With HSE06, we obtain for CuMn5O12 in C2/m a maximum absolute site-projected moment within Mn spheres of 2.70 μB, a maximum absolute site-projected moment within Cu spheres of 0.38 μB and a maximum absolute site-projected moment within O spheres of 0.19 μB. With HSE06, we obtain for CaCrP2O7 in P-1 a maximum absolute site-projected moment within Cr spheres of 3.17 μB. With HSE06, we obtain for PtAlRhO6 in P-31c a maximum absolute site-projected moment within Rh spheres of 0.53 μB, a maximum absolute site-projected moment within O spheres of 0.19 μB and a maximum absolute site-projected moment within Pt spheres of 0.15 μB. Calculations on MnSn2F11 in C2 with HSE06 yield a maximum absolute site-projected moment within Mn spheres of 3.29 μB. With HSE06, we obtain for Li8CoO6 in P63cm a maximum absolute site-projected moment within Co spheres of 3.08 μB and a maximum absolute site-projected moment within O spheres of 0.37 μB. Calculations on Pb2VO(SeO3)3 in P21/c with HSE06 yield a maximum absolute site-projected moment within V spheres of 0.73 μB and a maximum absolute site-projected moment within O spheres of 0.10 μB. With HSE06, we obtain for RbCuICl6 in C2 a maximum absolute site-projected moment within Cu spheres of 0.63 μB. Calculations on MnSeO4·H2O in C2/c with HSE06 yield a maximum absolute site-projected moment within Mn spheres of 4.24 μB. Calculations on Ba2YCoO5 in P21 with HSE06 yield a maximum absolute site-projected moment within Co spheres of 2.78 μB and a maximum absolute site-projected moment within O spheres of 0.32 μB. Calculations on ZnMnGe2O6 in P21/c with HSE06 yield a maximum absolute site-projected moment within Mn spheres of 4.24 μB. With HSE06, we obtain for ZnMn4O8 in R-3m a maximum absolute site-projected moment within Mn spheres of 4.17 μB. With HSE06, we obtain for K2NaZnF6 in Fm-3m a maximum absolute site-projected moment within Zn spheres of 0.31 μB and a maximum absolute site-projected moment within F spheres of 0.17 μB.